First-principles data

At the DFT-LDA level, a neutral aluminum monovacancy ($\mathrm{V_{Al}}$) (site 3 of 3) in AlGaO$_{3}$ (Cm) (30-site supercell, all Δμ = 0 relative to the elemental phases) (remark: doubtful: it includes the strain energy of another functional's geometry) shows a formation energy of 12.6 eV. According to HSE06 hybrid DFT, a neutral vanadium monovacancy ($\mathrm{v_{V}}$) in MoV$_{4}$Zr (F-43m) (24-site supercell, all Δμ = 0 relative to the elemental phases) (remark: doubtful: it includes the strain energy of another functional's geometry) has a formation energy of 2.7 eV. At the DFT (PBEsol) level, a neutral nickel monovacancy ($\mathrm{V_{Ni}}$) in Ni$_{3}$IrY$_{2}$ (R-3m) (24-site supercell, all Δμ = 0 relative to the elemental phases) shows a formation energy of 2.1 eV. According to HSE06 hybrid DFT, a neutral hydrogen interstitial defect ($\mathrm{H_{i}}$) in AlGa$_{4}$Mn (I4/mcm) (24-site supercell, all Δμ = 0 relative to the elemental phases) (remark: doubtful: it includes the strain energy of another functional's geometry) has a formation energy of 0.8 eV. At the BEEF-vdW level, neutral antisite rhodium on the yttrium sublattice ($\mathrm{Rh_{Y}}$) in NiRhScY (F-43m) (32-site supercell, all Δμ = 0 relative to the elemental phases) (remark: doubtful: it includes the strain energy of another functional's geometry) shows a formation energy of 0.9 eV. At the r2SCAN meta-GGA level, a neutral tin monovacancy ($\mathrm{V_{Sn}}$) (site 2 of 2) in SnHfO$_{4}$ (Pmmm) (24-site supercell, all Δμ = 0 relative to the elemental phases) (remark: doubtful: it includes the strain energy of another functional's geometry) shows a formation energy of 13.6 eV. According to HSE06 hybrid DFT, a neutral aluminum monovacancy ($\mathrm{V_{Al}}$) (12-fold site) in Al$_{3}$Ga$_{4}$Ag (P-1) (32-site supercell, all Δμ = 0 relative to the elemental phases) (remark: doubtful: it includes the strain energy of another functional's geometry) has a formation energy of 0.1 eV. At the MACE-MPA-0 (machine-learned potential) level, a neutral Al-on-Ti antisite (next to 2 Al, 4 Au and 6 Ti) in Ti5Au2Al (I4/mmm) (32-atom cell, from the pure elements) shows a formation energy of -0.1 eV. At the HSE06 hybrid DFT level, neutral antisite tin on the ruthenium sublattice ($\mathrm{Sn_{Ru}}$) in Sn$_{2}$Ru$_{3}$S$_{2}$ (R-3m) (28-site supercell, all Δμ = 0 relative to the elemental phases) (remark: doubtful: it includes the strain energy of another functional's geometry) shows a formation energy of 0.5 eV. According to SevenNet-l3i5 (machine-learned potential), a neutral Sr vacancy in SrPdGe3 (I4mm) (25-atom cell, from the pure elements) has a formation energy of 2.8 eV. At the PET-OMAD-S (machine-learned potential) level, a neutral silicon monovacancy ($\mathrm{V_{Si}}$) (site 1 of 3) in AlPd$_{3}$La$_{2}$Si$_{4}$ (P-4m2) (40-site supercell, all Δμ = 0 relative to the elemental phases) shows a formation energy of 1.2 eV. At the DFT (PBEsol) level, a neutral Mn-on-Ni antisite (site 1 of 5) in VMnNi14 (P4/mmm) (32-atom cell, from the pure elements) shows a formation energy of -0.4 eV. According to SCAN+rVV10, neutral antisite scandium on the rhodium sublattice ($\mathrm{Sc_{Rh}}$) in Rh$_{2}$ScSi (I4/mmm) (32-site supercell, all Δμ = 0 relative to the elemental phases) (remark: doubtful: it includes the strain energy of another functional's geometry) has a formation energy of 1.7 eV. At the rVV10 level, a neutral Nb vacancy in NiNb2S6 (C2/m) (27-atom cell, from the pure elements) shows a formation energy of 6.0 eV. According to OFR2, neutral antisite antimony on the palladium sublattice ($\mathrm{Sb_{Pd}}$) (site 2 of 3) in Cu$_{2}$Pd$_{5}$Sb (Fmmm) (32-site supercell, all Δμ = 0 relative to the elemental phases) (remark: doubtful: it includes the strain energy of another functional's geometry) has a formation energy of 0.3 eV. At the DFT-LDA level, a neutral hydrogen monovacancy ($\mathrm{V_{H}}$) in double perovskite AlLiK$_{2}$H$_{6}$ (40-site supercell, all Δμ = 0 relative to the elemental phases) (remark: doubtful: it includes the strain energy of another functional's geometry) shows a formation energy of 1.6 eV. At the PET-OMat-S+D3(BJ) (machine-learned potential) level, a neutral sulfur monovacancy ($\mathrm{V_{S}}$) (site 2 of 3) in W$_{2}$S$_{3}$Te (P2/m) (24-site supercell, all Δμ = 0 relative to the elemental phases) shows a formation energy of 3.9 eV. At the DFT (PBEsol) level, a neutral sulfur interstitial ($\mathrm{S_{i}}$) in ScMgS$_{2}$ (R-3m) (28-site supercell, all Δμ = 0 relative to the elemental phases) shows a formation energy of 2.0 eV. According to r2SCAN meta-GGA, a neutral P vacancy in RbNaCuP (P21/m) (32-atom cell, from the pure elements) has a formation energy of 3.7 eV. According to DFT (PBEsol), a neutral oxygen monovacancy ($\mathrm{V_{O}}$) (site 4 of 4) in TiSi$_{3}$O$_{8}$ (P3) (36-site supercell, all Δμ = 0 relative to the elemental phases) has a formation energy of 5.4 eV. At the DFT-LDA level, a neutral Y vacancy (next to 12 Co and 4 Y) in MgY3Co8 (R3m) (36-atom cell, from the pure elements) (remark: doubtful: it includes the strain energy of another functional's geometry) shows a formation energy of 2.5 eV. At the r2SCAN+rVV10 level, a neutral oxygen interstitial defect ($\mathrm{O_{i}}$) in SnInAg$_{14}$ (P4/mmm) (32-site supercell, all Δμ = 0 relative to the elemental phases) shows a formation energy of -0.3 eV. At the HSE06 hybrid DFT level, a neutral Al vacancy in Ag4Zn2Al (Cmmm) (28-atom cell, from the pure elements) (remark: doubtful: it includes the strain energy of another functional's geometry) shows a formation energy of 0.8 eV. According to DFT (PBEsol), neutral antisite aluminum on the iron sublattice ($\mathrm{Al_{Fe}}$) in Al$_{2}$Co$_{3}$Fe (P4/mmm) (24-site supercell, all Δμ = 0 relative to the elemental phases) has a formation energy of -1.2 eV.